dipolar dissociation (DD) channel e⁻ + GeI₄ → I⁻ + [GeI₃]⁺ + e⁻ (gas phase) by PBE0-D3(BJ)//ωB97X-D3(BJ) (remark: not checked against measurements) -> thermochemical threshold energy at 0 K 6.94 eV
electron-induced dipolar dissociation of gaseous SiH₂(NH₂)₂ into SiH₂(NH₂)⁺ and NH₂⁻ by B2GP-PLYP-D3(BJ)//ωB97X-D3(BJ) (remark: not checked against measurements) -> thermochemical threshold energy at 0 K 10.48 eV